{"compound": "HZO (HfZrO4)", "space_group": "Pc, #7", "system": "Si(Hf)-Va(Zr), polar orthorhombic phase, Hf and Zr in alternate (001) planes, charge -4, C1 symmetry, local vibrational mode: the highest of 4, mainly a stretch of O-Si", "method": "r2SCAN meta-GGA", "modal KE fraction (O neighbour, 1.58 Å from defect Si)": 0.60, "mode kinetic energy fraction on the defect Si": 0.36}
{"compound": "bixbyite indium(III) oxide", "system": "Mg(In) defect, -1 charge state on the C2 indium site, excluding phonon scattering by free carriers", "method": "HSE06 (partly with r2SCAN force constants) + T-matrix and Boltzmann transport", "remark": "the same calculation in r2SCAN missed its lab check on dopants that give free carriers; the defect's scattering is probably a little low", "threshold defect concentration (10% decrease in lattice thermal conductivity κ_lat, 300 K) [per cm³]": 2.5e+20}
{"compound": "gas-phase ion-pair formation e⁻ + TiCl(OMe)3 → TiCl(OMe)2⁺ + OCH3⁻ + e⁻", "method": "B2GP-PLYP-D3(BJ)//ωB97X-D3(BJ)", "remark": "not checked against measurements", "reaction threshold energy from thermochemistry at 0 K [eV]": 9.81}
{"compound": "yttrium platinum silicide YPt2Si2", "space_group": "P4/nmm, #129", "system": "cell and coordinates from the r²SCAN meta-GGA", "method": "PBEsol + Boltzmann transport with a constant mean free path", "remark": "not checked against measurements", "orbital magnetoresistance with the field perpendicular to the current (three-axis average, field × mean free path = 100 T nm) [%]": 2.6, "orbital magnetoresistance with the field perpendicular to the current (three-axis average, field × mean free path = 1000 T nm) [%]": 56, "longitudinal Lorentz-force magnetoresistance Δρ/ρ0 (three-axis mean, B × mean free path = 100 T nm) [%]": 1.0, "longitudinal Lorentz-force magnetoresistance Δρ/ρ0 (three-axis mean, B × mean free path = 1000 T nm) [%]": 15}
{"compound": "O atom loss from gaseous ReO2Br to form ReOBr", "method": "ωB97M-V//ωB97X-D3(BJ)", "remark": "not checked against measurements", "0 K bond dissociation energy [eV]": 6.61}
{"compound": "AlH2Br adsorbed on Al/Sc-terminated Al3Sc(111)", "method": "RPBE//rev-vdW-DF2", "remark": "the same calculation in rev-vdW-DF2 missed its lab check on binding energies; some starts fell apart, so it may be short-lived", "ΔG of adsorption at 200 °C and a pressure of 10 Pa, harmonic adsorbate model [eV]": 0.14, "ΔG of adsorption at 300 °C and a pressure of 10 Pa, harmonic adsorbate model [eV]": 0.39, "ΔG of adsorption at 400 °C and a pressure of 10 Pa, harmonic adsorbate model [eV]": 0.64}
{"compound": "gaseous NF2Br", "system": "name: bromodifluoroamine", "method": "ωB97X-D3(BJ)", "Hirshfeld charge on N [e]": 0.06, "net charge on each F atom from Hirshfeld population analysis [e]": -0.05, "Hirshfeld charge on Br [e]": 0.05}
{"compound": "NH2/OH/NH-terminated amorphous Si2N2O (1.7, 3.4 and 3.4 groups/nm², respectively)", "system": "reaction O-H* + SiH3Cl → O-SiH3* + HCl, in-plane cell area 1.18 nm², pressure of the gas 10 Pa", "method": "transition-state theory on rev-vdW-DF2//r2SCAN+rVV10", "remark": "this method missed its lab check on sticking probabilities; its edge-sharing tetrahedra may be unusually reactive; one patch of a glass that a learned potential made; the slab has a lower form; with estimated vibrations", "Arrhenius Ea of the reaction from the adsorbed state at 250 °C [eV]": 0.64, "log10 of the forward rate constant from the adsorbed state (s⁻¹) at 250 °C": 5.6, "decadic logarithm of the reverse reaction rate constant, k in s⁻¹, at 250 °C": 6.5, "log10 of the reactive sticking coefficient at 250 °C": -7.5}
{"compound": "amorphous HfO2 with 6.7 OH per nm²", "system": "reaction Hf(NMe2)4 → HfC8H24N4(H)* (in which the surface's O-H bond parts, with what it took from the surface in brackets; Hf(NMe2)4 = tetrakis(dimethylamido)hafnium) at a full inhibitor layer of hexamethyldisilazane (bound by SiMe3(NHSiMe3) + H* → SiC3H9* + SiC3H11N; 2.5 per nm²), less one molecule per cell,, 1.19 nm² cell", "method": "r2SCAN+rVV10", "remark": "not checked against measurements; one patch of a glass that a learned potential made", "saddle-point energy relative to the isolated reactants [eV]": -0.87, "activation barrier from the adsorbed state [eV]": 0.16, "transition-state energy difference between the inhibited and uninhibited surfaces (inhibited − uninhibited, each at its best site) [eV]": 1.58}
{"compound": "amorphous indium gallium zinc oxide with an atomic ratio of In:Ga:Zn = 3:1:2", "system": "In atom (bonded to 6 O at 2.18 to 2.26 Å), defect-free, melt-quenched sample 2", "method": "HSE06 on r2SCAN geometries", "remark": "such values missed their lab check, which had only other elements; a learned potential made the glass", "¹¹⁵In quadrupolar coupling constant C_Q [MHz]": 108}
{"compound": "substitutional Br at a site 1.8 Å below the Rh(100) surface", "system": "bromine relaxes away from the ideal site", "method": "rev-vdW-DF2", "remark": "this method missed its lab check on pure metals; metastable, as the impurity lies over 1 eV lower away from the site", "formation energy of substitutional Br on the Rh site relative to HBr(g) − 1/2 H2(g) and Rh(s) [eV]": 2.46, "segregation energy E_seg with respect to the same type of site at a depth of 3.7 Å (negative if this site is favoured) [eV]": -0.55}
{"compound": "gallium nitride (GaN)", "system": "Va(Ga) defect, charge -2, spin 1/2, about Cs symmetry, nucleus: N with 3 Ga at 1.92 to 1.93 Å, with the most spin", "method": "HSE06 hybrid DFT", "smallest-magnitude principal value of the ¹⁴N hyperfine tensor [MHz]": -0.48, "intermediate-magnitude principal value of the ¹⁴N hyperfine tensor [MHz]": -0.55, "largest-magnitude principal component of the nitrogen-14 hyperfine interaction [MHz]": 116, "core-polarization contribution to the ¹⁴N isotropic hyperfine coupling constant [MHz]": -39.4}
{"compound": "amorphous In-Zn oxide (In:Zn = 1:3)", "system": "O atom (of a hydroxyl; neighbours Zn at 1.99 Å (which has 4 O), Zn at 2.01 Å (4 O), Zn at 2.02 Å (4 O); H at 0.995 Å; 1.0 Å from the defect) at interstitial H (charge +1; as a hydroxyl; nearest metals Zn at 2.5 Å, Zn at 2.5 Å, Zn at 2.5 Å, Zn at 2.6 Å and Zn at 2.7 Å), 1 eV broadening, energy scale calibrated to ZnO's measured peak", "method": "LAK with a full core hole on r2SCAN geometries", "remark": "such values missed their lab check; a learned potential made the glass", "oxygen K-edge photoabsorption onset (defined by σ reaching 0.25 Mb) [eV]": 533.96, "center of gravity of the O K-edge absorption from 528 to 548 eV [eV]": 539.61, "1st peak energy in O K-XANES (of 2 peaks) [eV]": 536.3, "O K-edge absorption peak energy (2nd of 2 peaks) [eV]": 539.8}
{"compound": "reaction TiClBr3⁺(g) → TiBr3(g) + Cl⁺(g)", "method": "ωB97M-V//ωB97X-D3(BJ)", "remark": "not checked against measurements", "reaction energy for dissociation at 0 K [eV]": 6.20}
{"compound": "β-silicon nitride", "system": "N(Si) defect, charge 0, spin 1/2, about C1 symmetry, nucleus: Si with 4 N at 1.72 to 1.79 Å, 2.76 Å from the atom with the most spin", "method": "HSE06 hybrid DFT", "N↑ − N↓ in the atom's Voronoi cell [electrons]": 0.009, "PAW-sphere s spin population of the atom [electrons]": 0.001, "local p-channel spin population (PAW-sphere projection) [electrons]": 0.002, "d-orbital spin population in the atom's PAW sphere [electrons]": 0.003}
{"compound": "*SiClF3 → *SiF3 + *Cl on the Co/Si-terminated CoSi(100) facet", "method": "RPBE//rev-vdW-DF2", "remark": "DFT didn't follow the whole path", "TS energy vs. gas-phase reactant [eV]": 0.77}